Simulation summary

According to HSE06 on r²SCAN geometries, an In atom (bonded to 5 O; to 6 O without the defect; 2.56 Å from the defect) at an O vacancy (charge +2; the missing O was bonded to 4 In; nearest metals In at 2.3 Å, In at 2.4 Å, In at 2.5 Å, In at 2.6 Å and In at 3.6 Å) in amorphous In-Ga-Zn oxide (In:Ga:Zn = 3:1:1) (remark: such values missed their lab check, which had only other elements; a learned potential made the glass) has a ¹¹⁵In quadrupolar coupling constant C_Q of -233 MHz.

At the LAK on r²SCAN geometries level, an In atom (bonded to 6 O; 3.42 Å from the defect) at an O vacancy holding one H (charge +1; as H on metal; the missing O was bonded to 4 In; nearest metals In at 2.2 Å, In at 2.2 Å, In at 2.3 Å, In at 2.3 Å and In at 3.4 Å) in In-Ga-Zn oxide (amorphous, 10:1:1 metal atomic ratio) (remark: such values missed their lab check, which had only other elements; a learned potential made the glass) shows a ¹¹⁵In quadrupolar coupling constant C_Q of 132 MHz.